First-principles data

CaCuN (P42/mmc), interstitial Cu, in the growth that favours it most by r²SCAN with HSE06 band edges => defect formation enthalpy with the Fermi energy at midgap 2.52 eV
Li4Ca(BO3)2 (Pnnm), B vacancy, in the growth that favours it most by r²SCAN with HSE06 band edges => defect formation enthalpy with the Fermi energy at midgap 2.70 eV
Bi3InSn2Se8 (C2/m, no. 12), Pm at the Sn position, growth conditions giving the lowest defect formation energy by r²SCAN+rVV10 with HSE06 band edges => defect formation enthalpy with the Fermi energy at midgap 0.25 eV
olivine-type Mg2SnS4, vacant S site, defect on 8d at 0.17, 0.5, 0.24, under the growth conditions where it forms most easily by r²SCAN with HSE06 band edges (remark: further charges may be stable) => defect formation enthalpy with the Fermi energy at midgap 1.24 eV
ordered Ga0.875Al0.125P (F-43m, no. 216), O at the P position, Wyckoff site 16e at 0.38, 0.38, 0.38, growth conditions giving the lowest defect formation energy by r²SCAN with HSE06 band edges => defect formation enthalpy with the Fermi energy at midgap 3.42 eV
Al2MoO6 (P42/mnm), O vacancy, site 8j at 0.3 0.3 0.33, in the growth that favours it most by r²SCAN with HSE06 band edges (remark: further charges may be stable) => defect formation enthalpy with the Fermi energy at midgap -0.34 eV
CaZn2As2 (P-3m1), interstitial Zn, in the growth that favours it most by r²SCAN with HSE06 band edges (remark: further charges may be stable) => defect formation enthalpy with the Fermi energy at midgap 2.27 eV
AgInTeS (Cc, no. 9), vacant Ag site, growth conditions giving the lowest defect formation energy by r²SCAN+rVV10 with HSE06 band edges => defect formation enthalpy with the Fermi energy at midgap 0.39 eV
dicalcium hexaborate (P21/c, no. 14), H interstitial, growth conditions giving the lowest defect formation energy by r²SCAN with HSE06 band edges => defect formation enthalpy with the Fermi energy at midgap 1.89 eV
CdZnTe2 (P-4m2), N on Te's site, in the growth that favours it most by r²SCAN+rVV10 with HSE06 band edges => defect formation enthalpy with the Fermi energy at midgap 2.20 eV
ordered In0.2Al0.8Sb (Imm2, no. 44), Sn at the In position, growth conditions giving the lowest defect formation energy by r²SCAN+rVV10 with HSE06 band edges => defect formation enthalpy with the Fermi energy at midgap 0.51 eV
1T-hafnium diselenide (P-3m1, no. 164), Al at the Hf position, growth conditions giving the lowest defect formation energy by r²SCAN+rVV10 with HSE06 band edges => defect formation enthalpy with the Fermi energy at midgap 0.44 eV